Calculations on Sc2O2S [P63/mmc, #194] with the study of doping limits (r²SCAN, against HSE06's band edges) yield a depth of the n-type pinning level below the bottom of the conduction band of -0.51 eV and a p-type pinning level E_pin − E_VBM of 0.03 eV.
With the study of doping limits (r²SCAN, against HSE06's band edges), we obtain for Ag2CdSiS4 [Pc] a depth of the n-type pinning level below the bottom of the conduction band of 0.89 eV.
Calculations on Cu2CdSnTeSe3 [Cm, #8] with the study of doping limits (r²SCAN, against HSE06's band edges) yield a depth of the n-type pinning level below the bottom of the conduction band of 0.02 eV and a p-type pinning level E_pin − E_VBM of 0.07 eV.
Calculations on Ba2In5P5 [Pnma, #62] with the study of doping limits (r²SCAN+rVV10, against HSE06's band edges) yield a depth of the n-type pinning level below the bottom of the conduction band of 0.07 eV and a p-type pinning level E_pin − E_VBM of -0.73 eV.
Calculations on Cu2SnSeS2 [Cmc21, #36] with the study of doping limits (r²SCAN, against HSE06's band edges) yield a depth of the n-type pinning level below the bottom of the conduction band of -0.206 eV and a p-type pinning level E_pin − E_VBM of -0.45 eV.
With the study of doping limits (r²SCAN, against HSE06's band edges), we obtain for La2TiO5 [Pnma] a depth of the n-type pinning level below the bottom of the conduction band of 0.25 eV and a p-type pinning level E_pin − E_VBM of 1.71 eV.
With the study of doping limits (r²SCAN+rVV10, against HSE06's band edges), we obtain for BiSb7Te12 [C2/m, #12] a depth of the n-type pinning level below the bottom of the conduction band of 0.17 eV and a p-type pinning level E_pin − E_VBM of -0.49 eV.
With the study of doping limits (r²SCAN+rVV10, against HSE06's band edges), we obtain for orthorhombic Bi2Se3 [Pnma] a depth of the n-type pinning level below the bottom of the conduction band of 0.05 eV and a p-type pinning level E_pin − E_VBM of 0.21 eV.